Formula	Space group	Case	Functional	Remark	Result
Mn3CdO4	#47	-	DFT-r2SCAN	not the ground state	E_f -1.71 eV/atom
Heusler FeCo2Ga	-	at a pressure of 6 GPa	DFT (LDA)	-	near-Fermi-level density of states (DOS, window half-width ≈ 0.2 eV) 0.391 states/eV per atom; mean magnitude of the group velocity on the Fermi surface 4.661 10⁵ m/s; spin polarization ratio near the Fermi energy 11.63 %; largest on-site spin moment 2.612 μ_B
Sr2Cu2SiGe3	#38	-	DFT-PBEsol	-	Debye temperature from elastic constants 334.0 K
In2Ga2Te3S3	#8	-	PET-OMat-S+D3(BJ) (machine-learned potential)	-	cell volume per atom 26.6 Å^3/atom